Relaxed structures from a DFT study of Si on Ti's site at the coherent twin boundary through the cations on (111) in TiN (Fm-3m)

They can include metastable forms and reference structures, such as a clean host or a free molecule. Learned potentials proposed many of the starting structures, and made any amorphous part.

A guest at one site (N126SiTi125), relaxed in r2SCAN:
252
Lattice="8.9782 0 0 -4.4891 7.7754 0 0 0 34.3876" pbc="T T T"
Ti 4.488 0.862 1.146
Ti 7.481 0.862 1.146
Ti 0 3.456 1.146
Ti 2.99 3.456 1.146
Ti 5.984 3.455 1.147
Ti -1.496 6.048 1.146
Ti 4.487 6.048 1.146
Ti 1.495 0.863 1.159
Ti 1.495 6.047 1.154
N -0.004 1.729 2.365
N 2.994 1.729 2.365
N 5.984 1.728 2.369
N -1.499 4.318 2.369
N 1.495 4.32 2.371
N 4.489 4.318 2.369
N -2.994 6.908 2.365
N 0 6.91 2.371
N 2.991 6.91 2.371
Ti 2.992 -0.001 3.578
Ti 5.984 0.006 3.594
Ti 8.977 -0.001 3.577
Ti -1.487 2.585 3.593
Ti 1.495 2.591 3.578
Ti 4.478 2.585 3.593
Ti -2.994 5.195 3.593
Ti -0.007 5.18 3.594
Ti 2.998 5.18 3.594
N 1.495 0.863 4.798
N 4.491 0.857 4.822
N 7.478 0.857 4.822
N 0.003 3.461 4.822
N 2.987 3.461 4.822
N 5.984 3.455 4.816
N -1.49 6.047 4.822
N 1.495 6.047 4.831
N 4.481 6.047 4.822
Ti -0.004 1.729 6.006
Ti 2.995 1.729 6.006
Ti 5.984 1.732 6.043
Ti -1.501 4.317 6.043
Ti 1.495 4.326 6.04
Ti 4.492 4.317 6.043
Ti -2.994 6.907 6.006
Ti 0.005 6.907 6.04
Ti 2.986 6.907 6.04
N 5.984 0.001 7.232
N -1.492 2.588 7.231
N 4.482 2.588 7.231
N -2.994 5.189 7.231
N -0.002 5.182 7.232
N 2.993 5.182 7.232
N 0.093 0.054 7.28
N 2.897 0.054 7.281
N 1.495 2.482 7.281
Si 1.496 0.864 8.524
Ti 4.515 0.862 8.524
Ti 7.454 0.862 8.524
Ti -0.014 3.479 8.524
Ti 3.004 3.479 8.524
Ti 5.984 3.455 8.524
Ti -1.483 6.024 8.524
Ti 1.495 6.047 8.524
Ti 4.474 6.024 8.524
N 5.984 0.001 9.816
N 0.093 0.054 9.768
N 2.897 0.054 9.768
N 1.495 2.482 9.768
N -1.492 2.588 9.818
N 4.482 2.588 9.818
N -2.994 5.189 9.818
N -0.002 5.182 9.816
N 2.993 5.182 9.816
Ti -0.004 1.729 11.042
Ti 2.995 1.729 11.042
Ti 5.984 1.732 11.006
Ti -1.501 4.317 11.005
Ti 1.495 4.326 11.008
Ti 4.492 4.317 11.006
Ti -2.994 6.907 11.042
Ti 0.005 6.907 11.008
Ti 2.986 6.907 11.008
N 4.491 0.857 12.226
N 7.478 0.857 12.226
N 0.003 3.461 12.226
N 2.987 3.461 12.226
N 5.984 3.455 12.233
N -1.49 6.047 12.226
N 1.495 6.047 12.217
N 4.481 6.047 12.226
N 1.495 0.863 12.25
Ti 2.992 -0.001 13.471
Ti 5.984 0.006 13.455
Ti 8.977 -0.001 13.471
Ti -1.487 2.585 13.456
Ti 1.495 2.591 13.471
Ti 4.478 2.585 13.456
Ti -2.994 5.195 13.456
Ti -0.007 5.18 13.455
Ti 2.998 5.18 13.455
N -0.004 1.729 14.683
N 2.994 1.729 14.683
N 5.984 1.728 14.679
N -1.499 4.318 14.679
N 1.495 4.32 14.678
N 4.489 4.318 14.679
N -2.994 6.908 14.683
N 0 6.91 14.678
N 2.991 6.91 14.678
Ti 1.495 0.863 15.889
Ti 4.488 0.862 15.903
Ti 7.481 0.862 15.903
Ti 0 3.456 15.903
Ti 2.99 3.456 15.903
Ti 5.984 3.455 15.901
Ti -1.496 6.048 15.903
Ti 1.495 6.047 15.895
Ti 4.487 6.048 15.903
N 0 0 17.123
N 2.99 0 17.123
N 5.984 -0.001 17.122
N 1.495 2.59 17.123
N 4.489 2.591 17.12
N 7.48 2.591 17.12
N -0.001 5.183 17.122
N 2.992 5.183 17.122
N 5.984 5.182 17.12
Ti -0.004 1.729 18.345
Ti 2.994 1.729 18.345
Ti 5.984 1.729 18.343
Ti -1.499 4.318 18.343
Ti 1.495 4.322 18.346
Ti 4.489 4.318 18.343
Ti -2.994 6.908 18.345
Ti 0.002 6.909 18.346
Ti 2.989 6.909 18.346
N 1.495 0.863 19.56
N 4.488 0.863 19.563
N 7.481 0.863 19.563
N 0 3.455 19.563
N 2.991 3.455 19.563
N 5.984 3.455 19.564
N -1.497 6.048 19.563
N 1.495 6.047 19.564
N 4.488 6.048 19.563
Ti 0.001 0.001 20.781
Ti 2.989 0.001 20.781
Ti 5.984 0 20.776
Ti -1.497 2.591 20.778
Ti 1.495 2.588 20.781
Ti 4.487 2.591 20.778
Ti -2.994 5.184 20.778
Ti -0.002 5.183 20.776
Ti 2.993 5.182 20.776
N -0.002 1.728 22.015
N 2.993 1.728 22.015
N 5.985 1.728 22.015
N -1.498 4.319 22.015
N 1.495 4.32 22.015
N 4.489 4.319 22.015
N -2.994 6.91 22.015
N 0 6.91 22.015
N 2.991 6.91 22.015
Ti 1.495 0.863 23.232
Ti 4.487 0.864 23.234
Ti 7.482 0.864 23.234
Ti -0.001 3.454 23.234
Ti 2.991 3.454 23.234
Ti 5.985 3.455 23.237
Ti -1.499 6.048 23.234
Ti 1.495 6.047 23.238
Ti 4.489 6.048 23.234
N 2.992 -0.001 24.424
N 5.985 -0.001 24.423
N 8.977 -0.001 24.424
N 1.495 2.591 24.424
N 4.489 2.591 24.424
N 7.481 2.591 24.424
N -0.001 5.183 24.423
N 2.992 5.183 24.423
N 5.985 5.183 24.424
Ti -0.001 1.727 25.718
Ti 2.992 1.727 25.718
Ti 5.985 1.727 25.718
Ti -1.497 4.319 25.718
Ti 1.495 4.319 25.718
Ti 4.488 4.319 25.718
Ti -2.994 6.911 25.718
Ti -0.001 6.911 25.718
Ti 2.992 6.911 25.718
N 2.992 -0.001 27.012
N 5.985 -0.001 27.013
N 8.977 -0.001 27.012
N 1.495 2.591 27.012
N 4.489 2.591 27.012
N 7.481 2.591 27.012
N -0.001 5.183 27.013
N 2.992 5.183 27.013
N 5.985 5.183 27.012
Ti 1.495 0.863 28.204
Ti 4.487 0.864 28.202
Ti 7.482 0.864 28.202
Ti -0.001 3.454 28.202
Ti 2.991 3.454 28.202
Ti 5.985 3.455 28.199
Ti -1.499 6.048 28.202
Ti 1.495 6.047 28.198
Ti 4.489 6.048 28.202
N -0.002 1.728 29.421
N 2.993 1.728 29.421
N 5.985 1.728 29.421
N -1.498 4.319 29.421
N 1.495 4.32 29.421
N 4.489 4.319 29.421
N -2.994 6.91 29.421
N 0 6.91 29.421
N 2.991 6.91 29.421
Ti 0.001 0.001 30.655
Ti 2.989 0.001 30.655
Ti 5.984 0 30.66
Ti -1.497 2.591 30.658
Ti 1.495 2.588 30.655
Ti 4.487 2.591 30.658
Ti -2.994 5.184 30.658
Ti -0.002 5.183 30.66
Ti 2.993 5.182 30.66
N 1.495 0.863 31.876
N 4.488 0.863 31.873
N 7.481 0.863 31.873
N 0 3.455 31.873
N 2.991 3.455 31.873
N 5.984 3.455 31.872
N -1.497 6.048 31.873
N 1.495 6.047 31.872
N 4.488 6.048 31.873
Ti -0.004 1.729 33.091
Ti 2.994 1.729 33.091
Ti 5.984 1.729 33.093
Ti -1.499 4.318 33.093
Ti 1.495 4.322 33.09
Ti 4.489 4.318 33.093
Ti -2.994 6.908 33.091
Ti 0.002 6.909 33.09
Ti 2.989 6.909 33.09
N 0 0 34.313
N 2.99 0 34.313
N 5.984 -0.001 34.314
N 1.495 2.59 34.313
N 4.489 2.591 34.316
N 7.48 2.591 34.316
N -0.001 5.183 34.314
N 2.992 5.183 34.314
N 5.984 5.182 34.316

A guest at one site (N126SiTi125), relaxed in r2SCAN:
252
Lattice="8.9782 0 0 -4.4891 7.7754 0 0 0 34.3876" pbc="T T T"
Ti 4.488 0.861 1.141
Ti 7.481 0.862 1.139
Ti -0.002 3.455 1.146
Ti 2.99 3.457 1.141
Ti 5.982 3.454 1.142
Ti -1.498 6.046 1.146
Ti 1.494 6.046 1.145
Ti 4.487 6.048 1.139
Ti 1.494 0.863 1.152
N -0.004 1.727 2.359
N 2.993 1.728 2.363
N 5.987 1.727 2.362
N -1.501 4.317 2.363
N 1.493 4.319 2.363
N 4.489 4.321 2.362
N -2.995 6.908 2.359
N -0.002 6.909 2.363
N 2.989 6.91 2.366
Ti 0.003 0.002 3.575
Ti 5.973 0.007 3.588
Ti -1.485 2.592 3.585
Ti 1.489 2.592 3.575
Ti 4.486 2.59 3.584
Ti -2.987 5.194 3.585
Ti -0.002 5.182 3.583
Ti 2.993 5.169 3.588
Ti -1.5 7.769 3.575
N 1.493 0.862 4.799
N 4.503 0.856 4.81
N 7.477 0.858 4.811
N 0.006 3.451 4.825
N 2.993 3.472 4.81
N 5.99 3.458 4.813
N 1.477 6.036 4.817
N 4.482 6.046 4.811
N -1.498 6.056 4.825
Ti 3.017 1.742 5.931
Ti -0.014 1.688 6.036
Ti 5.999 1.736 6.043
Ti -1.491 4.323 6.026
Ti 1.497 4.324 6.04
Ti 4.503 4.327 6.043
Ti -3.034 6.919 6.036
Ti 0.004 6.91 6.04
Ti 2.972 6.9 6.018
N 5.986 0.004 7.225
N -1.472 2.585 7.233
N 4.527 2.614 7.212
N -2.986 5.208 7.233
N 0.003 5.185 7.233
N 2.996 5.182 7.225
N 4.446 7.75 7.197
N 2.912 0.075 7.268
N 1.521 2.485 7.268
Ti 7.49 0.831 8.524
Ti 4.541 0.923 8.524
Si 2.012 1.161 8.524
Ti 0.003 3.48 8.524
Ti 3.07 3.471 8.524
Ti 6.016 3.473 8.524
Ti -1.474 6.038 8.524
Ti 1.499 6.049 8.524
Ti 4.465 6.071 8.524
N 5.986 0.004 9.824
N 2.912 0.075 9.781
N 1.521 2.485 9.781
N -1.472 2.585 9.816
N 4.527 2.614 9.836
N -2.986 5.208 9.816
N 0.003 5.185 9.816
N 2.996 5.182 9.824
N 4.446 7.75 9.852
Ti -0.014 1.688 11.013
Ti 5.999 1.736 11.006
Ti -1.491 4.323 11.022
Ti 1.497 4.324 11.009
Ti 4.503 4.327 11.006
Ti -3.034 6.919 11.013
Ti 0.004 6.91 11.009
Ti 2.972 6.9 11.031
Ti 3.017 1.742 11.118
N 1.493 0.862 12.249
N 4.503 0.856 12.239
N 7.477 0.858 12.238
N 0.006 3.451 12.223
N 2.993 3.472 12.239
N 5.99 3.458 12.235
N 1.477 6.036 12.231
N 4.482 6.046 12.238
N -1.498 6.056 12.223
Ti 0.003 0.002 13.474
Ti 5.973 0.007 13.46
Ti -1.485 2.592 13.464
Ti 1.489 2.592 13.473
Ti 4.486 2.59 13.464
Ti -2.987 5.194 13.464
Ti -0.002 5.182 13.466
Ti 2.993 5.169 13.46
Ti -1.5 7.769 13.473
N -0.004 1.727 14.689
N 2.993 1.728 14.686
N 5.987 1.727 14.686
N -1.501 4.317 14.685
N 1.493 4.319 14.685
N 4.489 4.321 14.686
N -2.995 6.908 14.689
N -0.002 6.909 14.685
N 2.989 6.91 14.682
Ti 1.494 0.863 15.897
Ti 4.488 0.861 15.908
Ti 7.481 0.862 15.91
Ti -0.002 3.455 15.902
Ti 2.99 3.457 15.908
Ti 5.982 3.454 15.906
Ti -1.498 6.046 15.902
Ti 1.494 6.046 15.903
Ti 4.487 6.048 15.91
N 0 0 17.127
N 1.494 2.59 17.127
N 4.487 2.591 17.124
N 7.48 2.592 17.124
N -0.002 5.182 17.125
N 2.991 5.183 17.126
N 5.985 5.182 17.124
N -1.499 7.774 17.127
N 1.495 7.774 17.126
Ti -0.004 1.727 18.349
Ti 2.994 1.729 18.349
Ti 5.983 1.728 18.346
Ti -1.499 4.318 18.348
Ti 4.488 4.318 18.346
Ti -2.995 6.909 18.349
Ti 2.989 6.909 18.345
Ti 1.496 4.321 18.351
Ti 0.001 6.91 18.351
N 1.495 0.863 19.564
N 4.486 0.863 19.566
N 7.48 0.862 19.566
N -0.001 3.454 19.566
N 2.99 3.454 19.566
N 5.983 3.455 19.567
N -1.498 6.047 19.566
N 1.494 6.046 19.567
N 4.487 6.047 19.566
Ti 0 0 20.783
Ti 2.989 0 20.783
Ti -1.497 2.591 20.781
Ti 1.494 2.588 20.783
Ti 4.487 2.59 20.78
Ti -2.993 5.183 20.781
Ti -0.004 5.181 20.78
Ti 2.991 5.183 20.778
Ti 1.495 7.774 20.778
N -0.003 1.727 22.016
N 2.992 1.727 22.016
N 5.984 1.727 22.017
N -1.499 4.318 22.017
N 1.495 4.32 22.016
N 4.488 4.319 22.017
N -2.995 6.909 22.016
N -0.001 6.91 22.016
N 2.991 6.91 22.018
Ti 1.495 0.863 23.234
Ti 4.486 0.863 23.235
Ti 7.482 0.863 23.235
Ti -0.001 3.453 23.235
Ti 2.991 3.453 23.235
Ti 5.984 3.455 23.238
Ti -1.499 6.047 23.235
Ti 1.494 6.046 23.239
Ti 4.488 6.048 23.235
N 1.495 2.591 24.425
N 4.487 2.591 24.425
N 7.479 2.591 24.424
N -0.002 5.183 24.424
N 2.991 5.182 24.424
N 5.983 5.182 24.424
N -1.498 7.774 24.425
N 1.494 7.774 24.424
N 4.487 7.774 24.425
Ti -0.002 1.727 25.718
Ti 2.991 1.727 25.718
Ti 5.983 1.726 25.718
Ti -1.498 4.319 25.718
Ti 1.495 4.319 25.718
Ti 4.487 4.319 25.718
Ti -2.994 6.91 25.718
Ti -0.002 6.91 25.718
Ti 2.991 6.91 25.718
N 1.495 2.591 27.011
N 4.487 2.591 27.011
N 7.479 2.591 27.012
N -0.002 5.183 27.012
N 2.991 5.182 27.012
N 5.983 5.182 27.012
N -1.498 7.774 27.011
N 1.494 7.774 27.012
N 4.487 7.774 27.011
Ti 1.495 0.863 28.202
Ti 4.486 0.863 28.201
Ti 7.482 0.863 28.201
Ti -0.001 3.453 28.201
Ti 2.991 3.453 28.201
Ti 5.984 3.455 28.198
Ti -1.499 6.047 28.201
Ti 1.494 6.046 28.197
Ti 4.488 6.048 28.201
N -0.003 1.727 29.42
N 2.992 1.727 29.42
N 5.984 1.727 29.419
N -1.499 4.318 29.419
N 1.495 4.32 29.42
N 4.488 4.319 29.419
N -2.995 6.909 29.42
N -0.001 6.91 29.42
N 2.991 6.91 29.419
Ti 0 0 30.653
Ti 2.989 0 30.653
Ti -1.497 2.591 30.655
Ti 1.494 2.588 30.653
Ti 4.487 2.59 30.656
Ti -2.993 5.183 30.655
Ti -0.004 5.181 30.656
Ti 2.991 5.183 30.658
Ti 1.495 7.774 30.658
N 1.495 0.863 31.872
N 4.486 0.863 31.87
N 7.48 0.862 31.871
N -0.001 3.454 31.87
N 2.99 3.454 31.87
N 5.983 3.455 31.869
N -1.498 6.047 31.87
N 1.494 6.046 31.869
N 4.487 6.047 31.871
Ti -0.004 1.727 33.087
Ti 2.994 1.729 33.087
Ti 5.983 1.728 33.09
Ti -1.499 4.318 33.089
Ti 1.496 4.321 33.085
Ti 4.488 4.318 33.09
Ti -2.995 6.909 33.087
Ti 0.001 6.91 33.085
Ti 2.989 6.909 33.091
N 0 0 34.309
N 1.494 2.59 34.309
N 4.487 2.591 34.312
N 7.48 2.592 34.312
N -0.002 5.182 34.311
N 2.991 5.183 34.31
N 5.985 5.182 34.312
N -1.499 7.774 34.309
N 1.495 7.774 34.31

A guest at one site (N126SiTi125), relaxed in r2SCAN:
252
Lattice="8.9782 0 0 -4.4891 7.7754 0 0 0 34.3876" pbc="T T T"
Ti 1.496 0.864 1.148
Ti 4.489 0.865 1.145
Ti 7.482 0.865 1.145
Ti -0.001 3.455 1.145
Ti 2.993 3.455 1.145
Ti 5.985 3.456 1.14
Ti -1.498 6.047 1.145
Ti 1.496 6.048 1.139
Ti 4.49 6.047 1.145
N 0 1.728 2.363
N 2.992 1.728 2.363
N 5.985 1.73 2.36
N -1.498 4.319 2.36
N 1.496 4.316 2.357
N 4.491 4.319 2.36
N -2.993 6.912 2.363
N -0.003 6.913 2.357
N 2.996 6.913 2.357
Ti 0.002 0.001 3.575
Ti 2.991 0.001 3.575
Ti -1.494 2.59 3.576
Ti 1.496 2.59 3.575
Ti 4.487 2.59 3.576
Ti -2.993 5.186 3.576
Ti 0.004 5.186 3.564
Ti 2.988 5.186 3.564
Ti 1.496 7.77 3.564
N 1.496 0.864 4.809
N 4.488 0.865 4.811
N 7.483 0.865 4.811
N -0.001 3.454 4.811
N 2.993 3.454 4.811
N 5.985 3.456 4.804
N -1.498 6.048 4.811
N 1.496 6.048 4.784
N 4.491 6.048 4.811
Ti 5.985 1.735 6.028
Ti -1.502 4.316 6.028
Ti 1.496 4.342 6.01
Ti 4.495 4.316 6.028
Ti 0.019 6.9 6.01
Ti 2.974 6.9 6.01
Ti 0.023 1.715 6.065
Ti 2.97 1.715 6.065
Ti -2.993 6.938 6.065
N 5.985 0.001 7.214
N -1.496 2.592 7.222
N 1.496 2.624 7.192
N 4.489 2.592 7.222
N -2.993 5.184 7.222
N -0.001 5.183 7.214
N 2.993 5.183 7.214
N -1.468 7.759 7.192
N 4.461 7.759 7.192
Ti 4.51 0.86 8.489
Ti 7.461 0.86 8.489
Ti -0.007 3.476 8.489
Ti 3 3.476 8.489
Ti 5.985 3.456 8.526
Ti -1.482 6.031 8.489
Ti 1.496 6.048 8.519
Ti 4.475 6.031 8.489
Si 1.496 0.864 8.938
N 5.985 0 9.806
N 0.105 0.06 9.784
N 2.888 0.06 9.784
N 1.496 2.471 9.784
N -1.485 2.586 9.815
N 4.478 2.586 9.815
N -2.993 5.196 9.815
N 0 5.183 9.806
N 2.993 5.183 9.806
Ti 5.985 1.727 11.003
Ti -1.496 4.32 11.003
Ti 1.496 4.328 11.008
Ti 4.489 4.32 11.003
Ti 0.007 6.907 11.008
Ti 2.986 6.907 11.008
Ti -0.039 1.75 11.109
Ti 3.032 1.75 11.109
Ti -2.993 6.867 11.109
N 4.5 0.854 12.24
N 7.471 0.854 12.24
N 0.003 3.47 12.24
N 2.99 3.47 12.24
N 5.985 3.456 12.232
N -1.482 6.042 12.24
N 1.496 6.048 12.217
N 4.475 6.042 12.24
N 1.496 0.864 12.267
Ti 2.994 -0.001 13.487
Ti 5.985 0.013 13.454
Ti 8.977 -0.001 13.487
Ti -1.488 2.587 13.466
Ti 1.496 2.593 13.487
Ti 4.48 2.587 13.466
Ti -2.993 5.194 13.466
Ti -0.011 5.177 13.454
Ti 3.004 5.177 13.454
N -0.004 1.73 14.696
N 2.997 1.73 14.696
N 5.985 1.729 14.689
N -1.497 4.319 14.689
N 1.496 4.325 14.688
N 4.49 4.319 14.689
N -2.993 6.907 14.696
N 0.005 6.909 14.688
N 2.988 6.909 14.688
Ti 1.496 0.864 15.9
Ti 4.489 0.863 15.915
Ti 7.482 0.863 15.915
Ti 0.001 3.456 15.915
Ti 2.992 3.456 15.915
Ti 5.985 3.456 15.912
Ti -1.495 6.048 15.915
Ti 1.496 6.048 15.904
Ti 4.488 6.048 15.915
N 0.001 0.001 17.132
N 2.991 0.001 17.132
N 5.985 0 17.13
N 1.496 2.59 17.132
N 4.491 2.593 17.129
N 7.48 2.593 17.129
N 0 5.184 17.13
N 2.993 5.184 17.13
N 5.985 5.182 17.129
Ti 5.985 1.729 18.35
Ti -1.497 4.319 18.35
Ti 4.49 4.319 18.35
Ti -0.003 1.729 18.353
Ti 2.996 1.729 18.353
Ti 1.496 4.324 18.351
Ti -2.993 6.908 18.353
Ti 0.004 6.909 18.351
Ti 2.989 6.909 18.351
N 1.496 0.864 19.568
N 4.489 0.863 19.569
N 7.482 0.863 19.569
N 0.001 3.456 19.569
N 2.992 3.456 19.569
N 5.985 3.456 19.57
N -1.496 6.048 19.569
N 1.496 6.048 19.572
N 4.489 6.048 19.569
Ti 0.003 0.001 20.788
Ti 2.99 0.001 20.788
Ti 5.985 0.002 20.783
Ti -1.496 2.591 20.786
Ti 1.496 2.589 20.788
Ti 4.489 2.591 20.786
Ti -2.993 5.184 20.786
Ti -0.002 5.183 20.783
Ti 2.994 5.183 20.783
N -0.001 1.728 22.019
N 2.994 1.728 22.019
N 5.985 1.728 22.02
N -1.497 4.319 22.02
N 1.496 4.321 22.02
N 4.49 4.319 22.02
N -2.993 6.91 22.019
N 0.001 6.911 22.02
N 2.992 6.911 22.02
Ti 1.496 0.864 23.235
Ti 4.488 0.864 23.236
Ti 7.483 0.864 23.236
Ti 0 3.454 23.236
Ti 2.992 3.454 23.236
Ti 5.985 3.456 23.239
Ti -1.498 6.049 23.236
Ti 1.496 6.048 23.241
Ti 4.49 6.049 23.236
N 0 0 24.428
N 2.993 0 24.428
N 5.985 0 24.427
N -1.497 2.592 24.427
N 1.496 2.592 24.428
N 4.489 2.592 24.427
N -2.993 5.183 24.427
N 0 5.183 24.427
N 2.993 5.183 24.427
Ti 0 1.728 25.721
Ti 2.993 1.728 25.721
Ti 5.985 1.727 25.721
Ti -1.496 4.32 25.721
Ti 1.496 4.319 25.721
Ti 4.489 4.32 25.721
Ti -2.993 6.911 25.721
Ti 0 6.912 25.721
Ti 2.993 6.912 25.721
N 0 0 27.014
N 2.993 0 27.014
N 5.985 -0.001 27.014
N -1.497 2.592 27.013
N 1.496 2.592 27.014
N 4.489 2.592 27.013
N -2.993 5.183 27.013
N 0.001 5.184 27.014
N 2.992 5.184 27.014
Ti 1.496 0.864 28.2
Ti 4.489 0.864 28.199
Ti 7.482 0.864 28.199
Ti 0 3.455 28.199
Ti 2.993 3.455 28.199
Ti 5.985 3.456 28.198
Ti -1.497 6.048 28.199
Ti 1.496 6.048 28.198
Ti 4.489 6.048 28.199
N 0 1.728 29.419
N 2.993 1.728 29.419
N 5.985 1.728 29.419
N -1.497 4.319 29.419
N 1.496 4.32 29.419
N 4.489 4.319 29.419
N -2.993 6.911 29.419
N 0 6.911 29.419
N 2.993 6.911 29.419
Ti 0.001 0.001 30.657
Ti 2.992 0.001 30.657
Ti 5.985 0 30.658
Ti -1.496 2.591 30.657
Ti 1.496 2.591 30.657
Ti 4.488 2.591 30.657
Ti -2.993 5.184 30.657
Ti 0 5.184 30.658
Ti 2.993 5.184 30.658
N 1.496 0.864 31.871
N 4.489 0.864 31.869
N 7.482 0.864 31.869
N 0 3.456 31.869
N 2.993 3.456 31.869
N 5.985 3.456 31.87
N -1.496 6.047 31.869
N 1.496 6.048 31.87
N 4.489 6.047 31.869
Ti -0.001 1.728 33.083
Ti 2.993 1.728 33.083
Ti 5.985 1.727 33.086
Ti -1.496 4.32 33.086
Ti 1.496 4.319 33.082
Ti 4.489 4.32 33.086
Ti -2.993 6.911 33.083
Ti 0 6.912 33.082
Ti 2.993 6.912 33.082
N 0 0 34.308
N 2.993 0 34.308
N 5.985 0.001 34.307
N -1.496 2.591 34.308
N 1.496 2.592 34.308
N 4.488 2.591 34.308
N -2.993 5.184 34.308
N 0 5.183 34.307
N 2.993 5.183 34.307
